Crystal & Symmetry & Method & Result \\
\hline
HfNa$_{2}$Te$_{3}$ & C2/m & r²SCAN+rVV10 shifted to the HSE06 gap & calculated E$_{onset}$ − E$_{g}$ 0.41 eV; photon energy at which the direct absorption coefficient reaches 10 μm⁻¹ 2.08 eV; direct-transition absorption coefficient α(589 nm) 12 per μm; ideal solar conversion efficiency of a 0.5 micron thick PV cell without phonon-assisted absorption 18.2 % \\
Sb$_{2}$TeI & R$\bar{3}$m & HSE06 & calculated min. direct gap 0.50 eV; calculated E$_{g}$^SOC 0.17 eV; calculated minimum vertical band gap in the presence of SOC 0.17 eV \\
Li4Ca3Cr2N6 & C2/m & r2SCAN & plasma frequency 0.50 eV; Fermi velocity v$_{F}$ (rms) 1.43 ×10⁵ m/s; interconnect figure of merit ρλ 347 ×10⁻¹⁶ Ω m²; ħω_p,min 0.28 eV; maximum plasma frequency 0.71 eV; figure of merit ρλ along the optimal transport axis 164 ×10⁻¹⁶ Ω m² \\
Ni(NO3)2·2H2O & P21/c & r²SCAN+U+rVV10 & band gap pressure coefficient -32.3 meV/GPa; calculated dE_g/d ln V 1.07 eV; calculated direct band gap deformation potential ∂E$_{g}$,dir/∂ln V 0.82 eV; d(log moment)/d(log volume) -0.01; hydrostatic bulk modulus 33.1 GPa \\
Fe4Co3 & Cm & r²SCAN+SOC & anisotropy constant K 0.24 MJ/m³; E$_{MCA}$ 0.017 meV per magnetic atom; anisotropy field 0.25 T; dimensionless magnetic hardness (κ) 0.23; theoretical maximum energy product 436 kJ/m³; spin magnetization 2.44 T \\
Sn$_{2}$Sc$_{6}$O & Fm$\bar{3}$m & r2SCAN & R at λ = 450 nm 41 %; R at λ = 550 nm 40 %; R at λ = 633 nm 38 %; R at λ = 650 nm 36 % \\
Ca3Zn4 & Immm & r2SCAN & shear modulus of elasticity 13.5 GPa; Young's modulus 36.0 GPa; Poisson ratio (ν) 0.34; theoretical density 3.73 g/cm3; hydrostatic bulk modulus 34.5 GPa; Ranganathan–Ostoja-Starzewski anisotropy index 2.4 \\
TcCsH$_{2}$F$_{8}$ & P$\bar{1}$ & HSE06 & calculated min. direct gap 2.35 eV \\
C$_{13}$H$_{17}$NO$_{3}$ & P$\bar{1}$ & r²SCAN+rVV10 & average electron effective mass 4.30 m_0 \\
Ca2PdPtGe4 & Amm2 & r2SCAN & L* value 73; color coordinate a* -1; CIELAB yellow-blue coordinate b* 0.00; CIELAB chroma C* 1 \\
Zn$_{2}$ScO$_{6}$P & C2/c & r2SCAN & closest P–O contact distance 1.52 angstrom; closest Zn–O contact distance 1.91 angstrom; closest Sc–O contact distance 2.11 angstrom \\
MnMg$_{14}$CaO$_{16}$ & P4/mmm & r²SCAN+U & net magnetization 0.00 μ_B/atom \\